DFT results

thallium cerium silver sulfide TlCeAgS<sub>3</sub> (space group #63) by HSE06 → calculated band gap E<sub>g</sub> 1.4 eV
MgPt3Si2 (space group C2/m) by r2SCAN → calculated band gap E<sub>g</sub> 0.0 eV
intermetallic Pd<sub>6</sub>PtSn<sub>12</sub> (space group #148) by r2SCAN → calculated band gap E<sub>g</sub> 0.0 eV
La2Pd4SbAs3 (space group P-4m2) by HSE06 → calculated band gap E<sub>g</sub> 0.0 eV
Ca2(SO4)(OH)2 (space group C2/c) by HSE06 → calculated band gap E<sub>g</sub> 7.1 eV
bismuth platinum oxide Bi<sub>2</sub>PtO<sub>4</sub> (space group #130) by HSE06 → calculated band gap E<sub>g</sub> 0.3 eV
yttrium palladium platinum boride Y<sub>2</sub>Pd<sub>4</sub>Pt<sub>2</sub>B (space group #123) by r2SCAN → calculated band gap E<sub>g</sub> 0.0 eV
Br8KTl2U (space group #10) by HSE06 → calculated band gap E<sub>g</sub> 1.5 eV
rubidium calcium plutonium oxide Rb<sub>2</sub>CaPuO<sub>6</sub> (space group #225) by HSE06 → calculated band gap E<sub>g</sub> 2.4 eV
BiGaSbO<sub>6</sub> (space group #163) by HSE06 → calculated band gap E<sub>g</sub> 0.0 eV
cesium gold oxide CsAuO<sub>2</sub> (space group #63) by HSE06 → calculated band gap E<sub>g</sub> 3.3 eV
nickel manganese sulfide NiMnS<sub>3</sub> (space group #148) by HSE06 → calculated band gap E<sub>g</sub> 0.3 eV
C<sub>15</sub>H<sub>13</sub>F (space group #9) by HSE06 → calculated band gap E<sub>g</sub> 4.2 eV
TbDyS<sub>2</sub>Cl<sub>2</sub> (space group #25) by HSE06 (remark: 4f levels left out) → calculated band gap E<sub>g</sub> 3.8 eV
ordered TiI1.5Cl1.5 (space group Pm, monoclinic) by HSE06 → calculated band gap E<sub>g</sub> 2.3 eV
ordered Rb<sub>1.5</sub>K<sub>0.5</sub>ZnSn (space group #6) by r2SCAN → calculated band gap E<sub>g</sub> 0.6 eV